First-principles data

At the r2SCAN with semicore states level, the 24 In atoms in InGaZnO4 in a low-density amorphous state at 4.75 g/cm³ (pristine structure from quench run 1) (remark: such values missed their lab check, which had only other elements; a learned potential made the glass) shows a mean size of the quadrupole coupling C_Q of ¹¹⁵In (over all) of 293 MHz, a mean size of the quadrupole coupling C_Q of ¹¹⁵In (over the 18 bonded to 5 O) of 294 MHz and a mean size of the quadrupole coupling C_Q of ¹¹⁵In (over the 4 bonded to 6 O) of 260 MHz.